Calculated properties

* Fm-3m Pd(100) on Cmcm CsCuO(110): r2SCAN+rVV10 (remark: this method failed a lab check: work of separation) ideal work of separation (W_sep) 0.601 J/m²
* calcium selenide (100) [Fm-3m] grown on sodium phosphide (0001) [P63/mmc]: r2SCAN+rVV10 ideal work of separation (W_sep) 0.492 J/m², shortest nearest-neighbor distance across the interface 2.75 angstrom, interface dipole Δ 0.991 eV
* mercuric iodide (001) [P42/nmc] grown on rubidium calcium fluoride (110) [Pm-3m], coincidence cell 3: r2SCAN+rVV10 ideal work of separation (W_sep) 0.267 J/m², shortest nearest-neighbor distance across the interface 2.78 angstrom, interface dipole Δ 0.0754 eV
* ScPt3(100) [Pm-3m] grown on Ti4O5(001) [I4/m]: r2SCAN+rVV10 ideal work of separation (W_sep) 3.18 J/m², shortest nearest-neighbor distance across the interface 2.47 angstrom, contact potential across the interface 3.20 eV
* lithium hydroxide (001) [P4/nmm] grown on lanthanum copper oxysulfide (001) [P4/nmm]: r2SCAN+rVV10 ideal work of separation (W_sep) 0.499 J/m², shortest nearest-neighbor distance across the interface 2.11 angstrom, interface dipole Δ -1.95 eV
* indium(101) [I4/mmm] grown on Ti5Al2C3(0001) [R-3m]: r2SCAN+rVV10 ideal work of separation (W_sep) 2.98 J/m², shortest nearest-neighbor distance across the interface 2.86 angstrom, contact potential across the interface -0.800 eV
* AuSn(10-11) [P63/mmc] grown on Cu2HgSiTe4(001) [I-42m]: r2SCAN+rVV10 (remark: this method failed a lab check: work of separation) ideal work of separation (W_sep) 0.781 J/m²
* SrCaSi(100) [Pnma] grown on hafnium oxide (100) [P42/nmc]: r2SCAN+rVV10 ideal work of separation (W_sep) 1.40 J/m², shortest nearest-neighbor distance across the interface 2.31 angstrom, interface dipole Δ -0.254 eV
* sodium(100) [Im-3m] grown on Ba3SnO(100) [Pm-3m]: r2SCAN+rVV10 ideal work of separation (W_sep) 0.693 J/m², shortest nearest-neighbor distance across the interface 3.08 angstrom, contact potential across the interface -0.285 eV
* calcium oxide (100) [Fm-3m] grown on Mg2PN3(100) [Cmc21]: r2SCAN+rVV10 ideal work of separation (W_sep) 0.708 J/m², shortest nearest-neighbor distance across the interface 2.15 angstrom, interface dipole Δ -0.752 eV
* ErMg(110) [Pm-3m] grown on SiGe(110) [F-43m]: r2SCAN+rVV10 (remark: this method failed a lab check: work of separation) ideal work of separation (W_sep) 2.88 J/m²
* gold(111) [Fm-3m] grown on Pd5B2(201) [C2/c]: r2SCAN+rVV10 ideal work of separation (W_sep) 2.71 J/m², shortest nearest-neighbor distance across the interface 2.20 angstrom, contact potential across the interface 0.316 eV
* BaTiSi3O9(0001) [P-6c2] grown on zinc oxide (0001)A [P63mc]: r2SCAN+rVV10 ideal work of separation (W_sep) 2.33 J/m², shortest nearest-neighbor distance across the interface 1.60 angstrom, interface dipole Δ -0.242 eV
* calcium sulfide (100) [Fm-3m] grown on calcium cyanamide (01-12) [R-3m]: r2SCAN+rVV10 ideal work of separation (W_sep) 0.515 J/m², shortest nearest-neighbor distance across the interface 2.55 angstrom, interface dipole Δ 0.476 eV
* Pm-3m ScPd3(110) on Pnma Sb2S3(100): r2SCAN+rVV10 (remark: this method failed a lab check: work of separation) ideal work of separation (W_sep) 1.91 J/m²
* R-3 CaPdF6(01-12) on P42/mbc SeO2(100): r2SCAN+rVV10 ideal work of separation (W_sep) 0.484 J/m², shortest nearest-neighbor distance across the interface 2.31 angstrom, interface dipole Δ 0.262 eV